DFT results

the gas-phase reaction Ta(NMe2)4 → Ta(NMe2)3 + NMe2 was studied in a collision-limit estimate on ωB97M-V//PBE0-D3(BJ) (remark: not checked against measurements), where its log₁₀ of the upper-bound high-pressure-limit rate coefficient in s⁻¹ at 200 °C equals -19.1, its log₁₀ of the upper-bound high-pressure-limit rate coefficient in s⁻¹ at 300 °C equals -12.4 and its log₁₀ of the upper-bound high-pressure-limit rate coefficient in s⁻¹ at 400 °C equals -7.7.

Within r²SCAN molecular dynamics, one impact of a neutral 15 eV Ar atom on clean (0001)-oriented ruthenium surface (incidence: normal, aim offset: 0.1 Å from center of widest top-layer gap, impact parameters: 1.46 Å (Ru, top) and 1.58 Å (Ru, top), slab: 0 K, depth origin: highest host atom (negative = above)) (remark: one trajectory, not a mean) is found to have an instantaneous penetration depth of the projectile at 1.3 fs of -3.89 Å, an instantaneous penetration depth of the projectile at 8.9 fs of -3.24 Å, an instantaneous penetration depth of the projectile at 16.6 fs of -2.59 Å, an instantaneous penetration depth of the projectile at 24.4 fs of -1.94 Å, an instantaneous penetration depth of the projectile at 33.1 fs of -1.30 Å and an instantaneous penetration depth of the projectile at 39.9 fs of -0.94 Å.

one added water molecule (whole or as two hydroxyls) in amorphous In-Ga oxide (In:Ga = 2:1) (at a site beside a void where it rests at charge 0 as two hydroxyls, with O bonded to Ga at 1.88 Å, Ga at 1.98 Å, and O bonded to In at 2.14 Å, In at 2.20 Å) was studied in HSE06 (relaxed in HSE06) (remark: a learned potential made the glass; not checked against measurements, and a related check on crystals missed; one site in one model), where its energy of the dissociated state (two OH groups) relative to the molecular state equals -0.12 eV.

the gas-phase reaction YF2 → YF + F was studied in a collision-limit estimate on ωB97M(2)//PBE0-D3(BJ) (remark: not checked against measurements), where its log₁₀ of the upper-bound high-pressure-limit rate coefficient in s⁻¹ at 200 °C equals -51.6, its log₁₀ of the upper-bound high-pressure-limit rate coefficient in s⁻¹ at 300 °C equals -39.9 and its log₁₀ of the upper-bound high-pressure-limit rate coefficient in s⁻¹ at 400 °C equals -31.7.